Calculated properties

## InO(OH) (indium oxide hydroxide) (Pmn21), (110) facet
r2SCAN+rVV10 results
ionization potential (IP): 6.79 eV

## (11-1)-oriented monoclinic zirconium(IV) oxide surface (P21/c)
r²SCAN results
ionization potential (IP): 6.83 eV

## (010)-oriented VCu2KS4 surface (Ama2)
r²SCAN results
ionization potential (IP): 4.56 eV

## Zn4TeSe3 (I-42m), (102) surface
r²SCAN results
ionization potential (IP): 5.79 eV

## Cu2SiS3 (Cmc21), (100) surface
r2SCAN+rVV10 results
ionization potential (IP): 5.29 eV

## (100)-oriented ZnCd2Se3 surface (Imm2)
r2SCAN+rVV10 results
ionization potential (IP): 5.94 eV

## (10-14)-oriented LuScB2O6 surface (R-3)
r²SCAN results
ionization potential (IP): 6.77 eV

## (100)-oriented Sn3Ca2O8 surface (C2/m)
r²SCAN results
ionization potential (IP): 4.43 eV

## MgVO2 (R-3m), (10-14) surface
r2SCAN+U results
ionization potential (IP): 2.25 eV

## (110)-oriented ordered Sr0.5Ca0.5O surface (P4/mmm)
r²SCAN results
ionization potential (IP): 3.77 eV

## α-TeO2 (P41212), (101) surface
r²SCAN results
ionization potential (IP): 6.35 eV

## (11-20)-oriented BiAlCdTe surface (R3m)
r2SCAN+rVV10 results
ionization potential (IP): 4.97 eV

## (110)-oriented half-Heusler NiScSb surface, non-spin-polarized
r²SCAN results
ionization potential (IP): 3.90 eV

## TlFeF6 (R-3), (01-15) surface
r2SCAN+U results
ionization potential (IP): 9.70 eV

## LiAl(PO4)(OH) (P-1), (110) surface
r²SCAN results
ionization potential (IP): 6.00 eV

## (0001)-oriented 1T-germanium disulphide surface (P-3m1)
r2SCAN+rVV10 results
ionization potential (IP): 6.70 eV

## (101)-oriented Fe5Ni2Li5O12 surface (C2)
r2SCAN+U results
ionization potential (IP): 4.94 eV

## Al2SbP (I-42d), (110) surface
r²SCAN results
ionization potential (IP): 5.48 eV

## (110)-oriented PtPb2O4 surface (Pbam)
r2SCAN+rVV10 results
ionization potential (IP): 3.80 eV

## chalcopyrite ZnGeP2 (I-42d), (110) surface
r²SCAN results
ionization potential (IP): 5.55 eV

## (110)-oriented zinc blende beryllium selenide surface (F-43m)
r²SCAN results
ionization potential (IP): 6.22 eV

## (130)-oriented MoBi2O6 surface (Cmce)
r²SCAN results
ionization potential (IP): 6.97 eV

## (20-1)-oriented AsTeBr surface (C2/m)
r2SCAN+rVV10 results
ionization potential (IP): 5.67 eV

## Zn3MnS4 (P3m1), (11-20) surface
r2SCAN+rVV10 results
ionization potential (IP): 6.06 eV

## (0001)-oriented CdSb2O6 surface (P-31m)
r²SCAN results
ionization potential (IP): 7.30 eV

## (311)-oriented double perovskite strontium aluminum niobate surface
r²SCAN results
ionization potential (IP): 5.16 eV

## Al2Se3 (Cc), (010) surface
r²SCAN results
ionization potential (IP): 5.91 eV

## (013)-oriented Pb2RbF5 surface (Immm)
r2SCAN+rVV10 results
ionization potential (IP): 6.41 eV

## (10-10)-oriented NiBa3Sb2O9 surface (P63/mmc)
r²SCAN results
ionization potential (IP): 4.46 eV

## (110)-oriented clinopyroxene magnesium metagermanate surface (C2/c)
r²SCAN results
ionization potential (IP): 7.25 eV

## (101)-oriented CoCs3F5 surface (I4/mcm)
r²SCAN results
ionization potential (IP): 3.99 eV

## (100)-oriented rock salt calcium monotelluride surface
r²SCAN results
ionization potential (IP): 4.85 eV